{"formula": "Ni3Si", "sg": "Pm-3m, #221", "case": "Cl bound to the Ni vacancy, Cl adjacent to 4 Ni and 4 Si, including the cost of creating the Ni vacancy, relative to gas-phase Cl2 and pure nickel", "xc": "PBEsol on rescaled r2SCAN geometries", "remark": "not checked against measurements", "solution energy without ZPE correction [eV]": 3.64, "ΔE_sol (with r2SCAN ZPE correction) [eV]": 3.68}
{"formula": "Mo3Si", "sg": "Pm-3n, #223", "case": "point defect Co_Si", "xc": "r2SCAN", "remark": "not checked against measurements", "solution energy of Co relative to bulk Co and bulk Si [eV]": 1.68}
{"formula": "Ta2N", "sg": "P-31m, #162", "case": "point defect Zr_Ta", "xc": "RPBE on r2SCAN geometries", "remark": "not checked against measurements", "solution energy of Zr relative to bulk Zr and bulk Ta [eV]": -0.60}
{"formula": "RhAl", "sg": "Pm-3m, #221", "case": "P bound to the Rh vacancy, P adjacent to 8 Al and 6 Rh, including the cost of creating the Rh vacancy, relative to gas-phase P2 and pure rhodium", "xc": "r2SCAN+rVV10 on rescaled r2SCAN geometries", "remark": "not checked against measurements", "solution energy without ZPE correction [eV]": 2.67, "ΔE_sol (with r2SCAN ZPE correction) [eV]": 2.68}